compound  symmetry  theory  avg. distance from As to its 7 NNs [Å]
MgSbAs  Cmc21  r2SCAN  3.028